Simulation summary

WC predicts that a Sc-for-Ba substitution in tetragonal Ba₂Nb₅O₉ [P4/mmm, No. 123] (1 in 4) has a density of states within about 0.4 eV of the Fermi energy of 0.237 states/eV per atom. r2SCAN meta-GGA gives Cd substituting for Sc in UScS3 [Cmcm] (1 in 6) a density of states within about 0.4 eV of the Fermi energy of 0.544 states/eV per atom, a spin polarization P close to the Fermi level of 91.97 %, a M_tot per cell of 16.85 Bohr magnetons and a highest spin magnetic moment among all atomic sites of 2.458 Bohr magnetons. r2SCAN meta-GGA gives cubic AgCu₄Sn [F4̄3m, No. 216] a density of states within about 0.4 eV of the Fermi energy of 0.358 states/eV per atom. HSE06 hybrid DFT gives a neutral Zn vacancy defect (site 3 of 3) in orthorhombic Sr₂Pd₄Zn₅ [Fmmm, No. 69] (33-atom cell) a density of states within about 0.4 eV of the Fermi energy of 0.263 states/eV per atom. DFT-LDA predicts that orthorhombic TiNbWCo₉ [Amm2, No. 38] has a density of states within about 0.4 eV of the Fermi energy of 1.112 states/eV per atom. DFT (PBEsol) predicts that a neutral Zn vacancy defect (site 3 of 3) in tetragonal Ca₂Zn₄InGa₃ [P4̄m2, No. 115] (30-atom cell) has a density of states within about 0.4 eV of the Fermi energy of 0.370 states/eV per atom. rMS-RPBEl predicts that a B-for-C substitution in trigonal TaMoC₂ [P3̄m1, No. 164] (1 in 18) has a density of states within about 0.4 eV of the Fermi energy of 0.587 states/eV per atom. DFT-LDA gives A15 V₃Au a density of states within about 0.4 eV of the Fermi energy of 1.444 states/eV per atom. DFT (PBEsol) predicts that As substituting for Ge (site 2 of 2) in BaCaRh2Ge2 [P4mm] (1 in 8) (remark: doubtful: the average over energy may be far from the value at the Fermi level itself, and can even change the other way) has a density of states within about 0.4 eV of the Fermi energy of 0.532 states/eV per atom. BEEF-vdW gives a neutral W antisite on the Ru site (site 2 of 8) in orthorhombic W₃MoRu₁₂ [Pmm2, No. 25] (32-atom cell) a density of states within about 0.4 eV of the Fermi energy of 0.967 states/eV per atom. DFT (PBEsol) gives a Ni-for-Ge substitution in hexagonal MnCoGe [P6₃/mmc, No. 194] (1 in 12) a density of states within about 0.4 eV of the Fermi energy of 0.863 states/eV per atom, a spin polarization P close to the Fermi level of 1.66 %, a M_tot per cell of 34.46 Bohr magnetons and a highest spin magnetic moment among all atomic sites of 2.590 Bohr magnetons. r2SCAN+D3(BJ)+SOC predicts that Sc substituting for Sn (10-fold site) in Pt2Sn3 [P63/mmc] (16.7% Sc) has a density of states within about 0.4 eV of the Fermi energy of 0.269 states/eV per atom. HISS gives a neutral Fe-on-Pt antisite in Fe3PtNi4 [R-3m] (32-atom cell) (remark: doubtful: the cells may be in different spin or electronic states, so their differences needn't come from the stated change) a density of states within about 0.4 eV of the Fermi energy of 0.244 states/eV per atom, a spin polarization P close to the Fermi level of -29.96 %, a M_tot per cell of 54.77 Bohr magnetons and a highest spin magnetic moment among all atomic sites of 3.345 Bohr magnetons. DFT (PBEsol) gives rhombohedral Zr₆BI₁₂ [R3̄, No. 148] a density of states within about 0.4 eV of the Fermi energy of 0.167 states/eV per atom. r2SCAN meta-GGA predicts that Li substituting for Au (site 1 of 2) in Au3Ag [I4/mmm] (1 in 24) has a density of states within about 0.4 eV of the Fermi energy of 0.265 states/eV per atom. r2SCAN meta-GGA gives a neutral N vacancy defect (next to 1 Hf, 2 Nb and 3 Ti) in tetragonal HfTi₅Nb₂N₈ [I4/mmm, No. 139] (32-atom cell) a density of states within about 0.4 eV of the Fermi energy of 0.440 states/eV per atom. r2SCAN meta-GGA predicts that Li substituting for Si in C40 TaSi2 [P6422] (16.7% Li) has a density of states within about 0.4 eV of the Fermi energy of 0.463 states/eV per atom. DFT (PBEsol) predicts that tetragonal Sr₂MnO₃F [P4/nmm, No. 129] (remark: not the ground state) has a density of states within about 0.4 eV of the Fermi energy of 0.163 states/eV per atom, a spin polarization P close to the Fermi level of 91.33 %, a polycrystalline shear modulus in the Voigt-Reuss-Hill approximation of 48.92 GPa, a polycrystalline Young's modulus (Hill) of 128.3 GPa, a C11 of 187.2 GPa and a C12 of 79.18 GPa. r2SCAN meta-GGA gives a neutral N vacancy defect in hexagonal Mo₂AlN [P6₃/mmc, No. 194] (32-atom cell) a density of states within about 0.4 eV of the Fermi energy of 0.611 states/eV per atom. vdW-DF gives orthorhombic SrLaTi₂O₆ [Pmn2₁, No. 31] a density of states within about 0.4 eV of the Fermi energy of 0.303 states/eV per atom. MS0 gives TaFe2Sn [Fm-3m] (remark: not the ground state) a density of states within about 0.4 eV of the Fermi energy of 0.870 states/eV per atom, a spin polarization P close to the Fermi level of -18.65 % and a highest spin magnetic moment among all atomic sites of 1.296 Bohr magnetons. HISS predicts that trigonal Ba₃CaIr₂O₉ [P3̄m1, No. 164] has a density of states within about 0.4 eV of the Fermi energy of 0.013 states/eV per atom and a highest spin magnetic moment among all atomic sites of 1.062 Bohr magnetons. DFT-LDA predicts that a neutral Ge vacancy defect (9-fold site) in orthorhombic Sc₅Ge₃ [Fmmm, No. 69] (32-atom cell) has a density of states within about 0.4 eV of the Fermi energy of 1.154 states/eV per atom. r2SCAN meta-GGA predicts that a neutral Pd vacancy defect (site 2 of 4) in tetragonal Mn₂Pd₉Al [P4/mmm, No. 123] (48-atom cell) has a density of states within about 0.4 eV of the Fermi energy of 0.719 states/eV per atom, a spin polarization P close to the Fermi level of -10.79 %, a M_tot per cell of 38.26 Bohr magnetons and a highest spin magnetic moment among all atomic sites of 4.268 Bohr magnetons.